DFT results

Q: What does r2SCAN+rVV10 give for the manganese iron oxide Mn₂FeO₅ (Cmcm, orthorhombic) (remark: metallic, and in good metals electrons carry most of the heat)?
A: The mean sound velocity (Debye average) is 4.09 km s⁻¹, the maximum sound velocity over all directions is 8.37 km s⁻¹, the minimum acoustic velocity v_min over all propagation directions is 3.03 km s⁻¹, the longitudinal acoustic impedance of the polycrystalline aggregate is 35.4 MRayl and the Cahill–Watson–Pohl κL,min at room temperature is 1.32 W m⁻¹ K⁻¹.

Q: What does r2SCAN give for the strontium titanium oxide Sr₄Ti₃O₁₀ (I4/mmm, tetragonal)?
A: The mean sound velocity (Debye average) is 4.90 km s⁻¹, the maximum sound velocity over all directions is 7.79 km s⁻¹, the minimum acoustic velocity v_min over all propagation directions is 4.21 km s⁻¹, the longitudinal acoustic impedance of the polycrystalline aggregate is 38.6 MRayl and the Cahill–Watson–Pohl κL,min at room temperature is 1.32 W m⁻¹ K⁻¹.